| Formula | Space group | Case | Functional | Remark | Energy of the true interstitial relative to the lowest-energy configuration, in which it occupies a host site [eV] |
|---|---|---|---|---|---|
| NbC (columbium carbide) | Fm-3m | migration of the sodium interstitial | DFT-r2SCAN | not checked against measurements | 0.33 |
| TiSi2 | Fddd | Ta migration by the interstitial mechanism, axes a < b < c | optB86b-vdW on r2SCAN geometries | not checked against measurements | 0.49 |
| Nb2N (niobium subnitride) | P-31m | migration of the tantalum interstitial | DFT-r2SCAN | not checked against measurements; a lower, disordered structure isn't counted | 0.32 |
| Ta5N6 | P63/mcm | migration of the bismuth interstitial | optB86b-vdW on r2SCAN geometries | not checked against measurements | 0.21 |